P_Si in NbSi2(10-12) (Si-terminated, top-plane site); rev-vdW-DF2; height of P relative to the top atomic plane of the clean surface -0.06 Å; off-site relaxation distance of phosphorus 0.07 Å; minimum P–Si interatomic distance 2.46 Å; minimum P–Nb interatomic distance 2.59 Å; partial charge on P from Bader analysis -0.91 e; max. host atom displacement 0.06 Å
P in place of one Ti atom in the top plane of the Si/Ti-terminated C54-TiSi2(131) surface, axes a < b < c; rev-vdW-DF2 (remark: metastable, as the impurity lies lower away from the site); height of P relative to the top atomic plane of the clean surface -0.27 Å; off-site relaxation distance of phosphorus 0.64 Å; minimum P–Si interatomic distance 2.26 Å; minimum P–Ti interatomic distance 2.69 Å; partial charge on P from Bader analysis -0.99 e; max. host atom displacement 0.41 Å